{"compound": "orthorhombic BrCl", "space_group": "Cmcm", "system": "+0.5% biaxial strain in the (100) plane", "method": "PBE0", "calculated band gap [eV]": 3.9}
{"compound": "cubic Zr₃Ge", "space_group": "Pm3̄m", "method": "hybrid DFT (HSE06)", "calculated band gap [eV]": 0.0, "lab value": "Zr3Ge (tP32 (Ti3P), P42/n): band gap 0 eV (a metal, no gap)"}
{"compound": "Al2NP", "space_group": "R3m", "method": "HSE06+D3(BJ)", "calculated band gap [eV]": 0.3}
{"compound": "orthorhombic Pt₂CoMo", "space_group": "Cmcm", "method": "hybrid DFT (HSE06)", "calculated band gap [eV]": 0.0}